First-principles data

r²SCAN predicts that Cu2MnSnSSe3 (space group Cm) has a minimum optical phonon frequency ω_min at the Γ point (imaginary modes negative) of 57.94 cm^-1.

HSE06 gives Cs2SnSb2 (space group Ibam) an E_f of -0.46 eV/atom.

GGA-PBEsol predicts that Mo3Ge2Sn (space group P3m1) has a D(E) averaged from about 0.4 eV below to about 0.4 eV above E_F of 0.832 states/eV per atom, a spin polarization P close to the Fermi level of 0.71 % and a largest local spin magnetic moment μ_spin of 0.787 Bohr magnetons.

HSE06 gives V2GeC (space group P63/mmc) a computed E_g of 0.00 eV. In experiments on it, the band gap is 0 eV (MAX phase, a metal, no gap).

PET-OMAD-S+D3(BJ) (machine-learned potential) predicts that Ga7Sb5As2 (space group R3m) (at 4 GPa) has a mean atomic volume of 24.4 Å^3/atom.

GGA-PBEsol gives CsVOBr2Cl2 (space group C2) (remark: doubtful) a ⟨ε_∞⟩ of 3.738 and a directionally averaged long-wavelength refractive index of 1.933.

vdW-DF2 gives LiAuH2 (space group R-3m) (ε = -3% along [11-20], all other strain components zero) (remark: without LO-TO splitting) a highest Γ-point phonon frequency of 1910 cm^-1.

r²SCAN gives SrCaPt2Ga (space group C2) a mean atomic volume of 22.4 Å^3/atom.

LDA predicts that ScZrSnC (space group P-6m2) has a D(E) averaged from about 0.2 eV below to about 0.2 eV above E_F of 0.335 states/eV per atom.

LDA gives ZrNi2Si2 (space group I4/mmm) (+2.4% (001) biaxial strain) a minimum optical phonon frequency ω_min at the Γ point (imaginary modes negative) of 158.4 cm^-1.

WC predicts that ScZr3 (space group P4/mmm) (on the lattice of YZr3) has a computed E_g of 0.00 eV.

r2SCAN+D3(BJ) gives ClI (space group P21/c) (remark: without LO-TO splitting) a highest Γ-point phonon frequency of 313 cm^-1.

GGA-PBEsol gives Ag6P2O6SeS (space group R3) (remark: doubtful: the cell is unstable against strain in DFT) a C11 of 58.77 GPa, a C12 of 29.21 GPa, a C13 of 18.47 GPa, a C33 of 46.73 GPa and a C44 of -1.20 GPa.

GGA-PBEsol gives Sr2TiGeO6 (space group Fm-3m) a mean atomic volume of 11.4 Å^3/atom.

PBEsol+SOC gives Rb2PdCuF6 (space group Fm-3m) a computed E_g of 0.00 eV.

PET-MAD-S 1.6 (machine-learned potential) predicts that Ca2GaGe (space group Amm2) has a bulk elastic modulus of 44 GPa.